| compound | space group | system | theory | formation energy [eV/atom] | measured |
|---|---|---|---|---|---|
| hexagonal LaC6 (lanthanum carbide) | P63/mmc | - | r²SCAN | -0.15 | - |
| hexagonal Sc6Rh30Ge19 (scandium rhodium germanide) | P-6 | no spin | r²SCAN | -0.73 | - |
| orthorhombic Na3Dy(BO3)2 | P212121 | - | r²SCAN | -2.70 | - |
| L12 CuAu3 | - | - | r²SCAN | -0.02 | CuAu3 (phase not stated): formation enthalpy -16.1 kJ/mol, or -0.0417 eV/atom (298 K) |